Task: estimate the PBEsol ΔSCF on r²SCAN+rVV10 geometries result for a surface Hf atom (bonded to 6 O and H, and to C of the adsorbate; 1.5 Å below the adsorbate-free surface's top heavy atom) beside intact adsorbed ZrCp(NMe2)3 on bare monoclinic-phase HfO$_{2}$ (-111) substrate (coverage 0.76 per nm²) (remark: its lab check passed, but had no case like this; its calibration, in a metal, may not carry over; less sure for a transition metal in a compound).
Answer: Hf 4f7/2 core ionization energy (relative to the vacuum level of the surface with no adsorbate, calibrated using one experimental peak) 21.23 eV